Formula  Space group  Case  Theory  Result
ZrSbS4  C2/m  -  r2SCAN+rVV10  cell volume per atom 23 Å3/atom
InRh2Pu2  P4/mbm, #127  -  r2SCAN  nearest-neighbour bond length d(Pu–Rh) 2.78 Å; nearest-neighbour bond length d(Rh–In) 2.93 Å
CrFeTeO6  P4_2nm, #102  -  r2SCAN+U shifted to the HSE06 gap  refractive index n (λ → ∞) 2.15; electronic part of the relative permittivity (ε_el) 4.60; refractive index at 589 nm 2.23; birefringence in the long-wavelength limit 0.141; Δn at 589 nm 0.149; Abbe number (ν_d) 17
ZnPt3Mg2  P-3m1, #164  -  r2SCAN  hyperbolic bandwidth 0.00 eV; mean ε2 over 800–2500 nm (interband only, no Drude term) 20
Cu2MgSnSe4  I-42m  119Sn Mössbauer spectrum  r2SCAN  Sn Mössbauer shift δ (w.r.t. CaSnO3 or SnO2) 1.87 mm/s; quadrupole splitting ΔE_Q of Sn -0.02 mm/s; electric field gradient V_zz at Sn 0.192 ×10²¹ V/m²; η of the EFG at Sn 0.00
Ti2V11  R-3m  -  r2SCAN  Ti 3d projected DOS at the Fermi level (states/eV per Ti atom) 1.06; V 3d projected DOS at the Fermi level (states/eV per V atom) 0.87
AgSr2Sb  Fm-3m, #225  -  r2SCAN+SOC  VB spin splitting 0.00 meV; valence-band spin-splitting coefficient α 0.00 eV Å; conduction-band spin splitting 0.00 meV; conduction-band spin-splitting coefficient α 0.00 eV Å
InMoSc2C  P4/mmm, #123  -  r2SCAN  L* value 75; CIELAB a* 4; CIELAB b* 3; chroma (C*_ab) 5